{"compound": "reaction HfCl3I(g) → HfCl3(g) + I(g)", "method": "CCSD(T)//ωB97X-D3(BJ)", "remark": "not checked against measurements", "bond dissociation energy at 0 K [eV]": 3.65}
{"compound": "the gas-phase dissociation ZrCl4 → ZrCl3 + Cl", "method": "B2GP-PLYP-D3(BJ)//ωB97X-D3(BJ)", "remark": "not checked against measurements", "bond dissociation energy at 0 K [eV]": 4.94}
{"compound": "gas-phase dissociation Mo(CO)2(CNMe) → Mo(CO)2 + CNMe", "system": "CNMe: methyl isocyanide", "method": "r2SCAN-D4//ωB97X-D3(BJ)", "remark": "not checked against measurements; a ground state's spin is unsure", "bond dissociation energy at 0 K [eV]": 2.69}
{"compound": "reaction AsH2(SH)(g) → AsH(SH)(g) + H(g)", "method": "ωB97M-V//ωB97X-D3(BJ)", "remark": "not checked against measurements", "bond dissociation energy at 0 K [eV]": 2.86}
{"compound": "the gas-phase dissociation NbF5(C2H4) → NbF4(C2H4) + F", "method": "PBE0-D3(BJ)//ωB97X-D3(BJ)", "remark": "not checked against measurements", "bond dissociation energy at 0 K [eV]": 4.94}
{"compound": "gas-phase dissociation isoprene → CH3CCH2 + C2H3", "system": "parent molecule: 2-methyl-1,3-butadiene", "method": "B2GP-PLYP-D3(BJ)//ωB97X-D3(BJ)", "remark": "not checked against measurements", "bond dissociation energy at 0 K [eV]": 4.77}
{"compound": "gas-phase dissociation Cu(NMe2)2 → Cu(NMe2) + NMe2", "method": "r2SCAN-D4//ωB97X-D3(BJ)", "remark": "not checked against measurements", "bond dissociation energy at 0 K [eV]": 3.01}
{"compound": "gas-phase dissociation Rh(CO)(PMe3) → Rh(PMe3) + CO", "method": "B2GP-PLYP-D3(BJ)//ωB97X-D3(BJ)", "remark": "not checked against measurements", "bond dissociation energy at 0 K [eV]": 1.90}
{"compound": "reaction InHFCl(g) → InHF(g) + Cl(g)", "method": "CCSD(T)//ωB97X-D3(BJ)", "remark": "not checked against measurements", "bond dissociation energy at 0 K [eV]": 3.91}
{"compound": "reaction CoOCl2(g) → CoOCl(g) + Cl(g)", "method": "B2GP-PLYP-D3(BJ)//ωB97X-D3(BJ)", "remark": "not checked against measurements; the double hybrid and the other functionals disagree", "bond dissociation energy at 0 K [eV]": 0.80}
{"compound": "the gas-phase dissociation AlMe3(NH3) → AlMe3 + NH3", "method": "ωB97M-V//ωB97X-D3(BJ)", "remark": "not checked against measurements", "bond dissociation energy at 0 K [eV]": 0.97}
{"compound": "dissociation of gaseous Mo(CO)4(NH3) into Mo(CO)3(NH3) and CO", "method": "r2SCAN-D4//ωB97X-D3(BJ)", "remark": "not checked against measurements", "bond dissociation energy at 0 K [eV]": 1.73}